First-principles data

Mg<sub>2</sub>GaSbN<sub>4</sub> (space group #31) by DD-RSH-CAM with spin-orbit coupling -> theoretical DD-RSH-CAM minimum direct gap minus fundamental gap 0.00 eV
Pb2CdTeO6 (space group C2/c) by DD-RSH-CAM with spin-orbit coupling -> theoretical DD-RSH-CAM minimum direct gap minus fundamental gap 0.54 eV
LiCN (space group Pnma) by DD-RSH-CAM -> theoretical DD-RSH-CAM minimum direct gap minus fundamental gap 0.04 eV
PbAl<sub>2</sub>S<sub>4</sub> (space group #97) by DD-RSH-CAM with spin-orbit coupling -> theoretical DD-RSH-CAM minimum direct gap minus fundamental gap 0.19 eV
As<sub>4</sub>S<sub>10</sub> (space group #161) by DD-RSH-CAM with spin-orbit coupling -> theoretical DD-RSH-CAM minimum direct gap minus fundamental gap 0.00 eV
Zn4OSe3 (space group P-43m) by DD-RSH-CAM with spin-orbit coupling -> theoretical DD-RSH-CAM minimum direct gap minus fundamental gap 0.00 eV
ScInTe<sub>3</sub> (space group #36) by DD-RSH-CAM with spin-orbit coupling -> theoretical DD-RSH-CAM minimum direct gap minus fundamental gap 0.10 eV
Cu<sub>2</sub>CdSiSe<sub>4</sub> (space group #121) by DD-RSH-CAM with spin-orbit coupling -> theoretical DD-RSH-CAM minimum direct gap minus fundamental gap 0.00 eV
defect chalcopyrite HgGa<sub>2</sub>S<sub>4</sub> (space group #82) by DD-RSH-CAM with spin-orbit coupling -> theoretical DD-RSH-CAM minimum direct gap minus fundamental gap 0.00 eV
wittichenite (BiCu<sub>3</sub>S<sub>3</sub>) by DD-RSH-CAM with spin-orbit coupling -> theoretical DD-RSH-CAM minimum direct gap minus fundamental gap 0.14 eV
YGaTe<sub>2</sub> (space group #11) by DD-RSH-CAM with spin-orbit coupling -> theoretical DD-RSH-CAM minimum direct gap minus fundamental gap 0.08 eV
Sr<sub>3</sub>Al<sub>2</sub>O<sub>6</sub> (space group #139) by DD-RSH-CAM with spin-orbit coupling -> theoretical DD-RSH-CAM minimum direct gap minus fundamental gap 0.29 eV